Calculated properties

compound & symmetry & theory & electron effective mass [m_0] \\
\hline
BaY₂Ge₃O₁₀ & P2₁/m & r²SCAN & 0.48 \\